First-principles data

| Formula | Symmetry | Functional | Result |
|---|---|---|---|
| Ni9CuSn2 | P4/mmm | r²SCAN + spin-orbit coupling | Sn orbital magnetic moment (spin quantization axis along c) 0.002 Bohr magnetons; m_orb(Sn) for M ∥ a 0.001 Bohr magnetons |
| Li₅CrBr₄Cl₄ | Cmmm | r²SCAN + spin-orbit coupling | chromium orbital moment m_orb for the [0.05 1 0] spin direction 0.020 Bohr magnetons; bromine orbital moment m_orb for the [0.05 1 0] spin direction 0.004 Bohr magnetons |
| MnGe₂ | I4/mcm | r²SCAN + spin-orbit coupling | Mn orbital moment for magnetization along [1 1̄ 0] 0.021 Bohr magnetons; Ge orbital moment for magnetization along [1 1̄ 0] -0.002 Bohr magnetons; Mn orbital moment for magnetization along [110] 0.017 Bohr magnetons; Ge orbital moment for magnetization along [110] -0.001 Bohr magnetons |
| Ca₂Ni₄RuGe₃ | P4̄m2 | r²SCAN + spin-orbit coupling | Ru orbital magnetic moment (spin quantization axis along c) 0.031 Bohr magnetons; m_orb(Ru) for M ∥ a 0.042 Bohr magnetons |
| Ba₃Mn₂TiO₉ | P6₃/mmc | r²SCAN + spin-orbit coupling | m_orb(Mn) for M ∥ a -0.013 Bohr magnetons |
| CrV₂Te₆ | C2/m | r²SCAN + spin-orbit coupling | chromium orbital moment m_orb for the [0.55 0 1] spin direction 0.016 Bohr magnetons; vanadium orbital moment m_orb for the [0.55 0 1] spin direction -0.022 Bohr magnetons; μ_orb of Cr (spins ∥ b) 0.025 Bohr magnetons; μ_orb of V (spins ∥ b) -0.007 Bohr magnetons |
| SrFe₂Si₂ | I4/mmm | r²SCAN + spin-orbit coupling | Fe orbital magnetic moment (spin quantization axis along c) 0.046 Bohr magnetons; m_orb(Fe) for M ∥ a 0.065 Bohr magnetons |
| YSc₂Ni₉ | R3̄m | r²SCAN + spin-orbit coupling | Y orbital magnetic moment (spin quantization axis along c) -0.004 Bohr magnetons |
| Mn₂Pt₉Ga | P4/mmm | r²SCAN + spin-orbit coupling | Mn orbital magnetic moment (spin quantization axis along c) 0.022 Bohr magnetons; m_orb(Mn) for M ∥ a 0.025 Bohr magnetons |
| Co₂Al₃ | I4/mmm | r²SCAN + spin-orbit coupling | m_orb(Co) for M ∥ a 0.024 Bohr magnetons |
| Co₂PdPt₃ | P3̄m1 | r²SCAN + spin-orbit coupling | Pd orbital magnetic moment (spin quantization axis along c) 0.005 Bohr magnetons; Pt orbital magnetic moment (spin quantization axis along c) 0.048 Bohr magnetons; m_orb(Pd) for M ∥ a 0.010 Bohr magnetons; m_orb(Pt) for M ∥ a 0.078 Bohr magnetons |
| Li₃MnTaO₆ | C2 | r²SCAN + spin-orbit coupling | Mn orbital moment for magnetization along [104] -0.013 Bohr magnetons; μ_orb of Mn (spins ∥ b) -0.017 Bohr magnetons |
| Y₃Co₂Zn₄ | C2/m | r²SCAN + spin-orbit coupling | cobalt orbital moment m_orb for the [0.55 0 1] spin direction 0.086 Bohr magnetons |
| YFeC2 | Amm2 | r²SCAN + spin-orbit coupling | m_orb(Fe) for M ∥ a 0.023 Bohr magnetons; Fe orbital magnetic moment (spin quantization axis along c) 0.038 Bohr magnetons |
| K2MnBr4Cl2 | C2/m | r²SCAN + spin-orbit coupling | manganese orbital moment m_orb for the [1 0 0.79] spin direction 0.048 Bohr magnetons; bromine orbital moment m_orb for the [1 0 0.79] spin direction 0.016 Bohr magnetons; manganese orbital moment m_orb for the [0.09 1 0.79] spin direction 0.018 Bohr magnetons; bromine orbital moment m_orb for the [0.09 1 0.79] spin direction 0.009 Bohr magnetons |
| MoFe₂Pt | I4̄m2 | r²SCAN + spin-orbit coupling | Mo orbital magnetic moment (spin quantization axis along c) 0.020 Bohr magnetons; Pt orbital magnetic moment (spin quantization axis along c) -0.008 Bohr magnetons; m_orb(Mo) for M ∥ a 0.010 Bohr magnetons; m_orb(Pt) for M ∥ a 0.009 Bohr magnetons |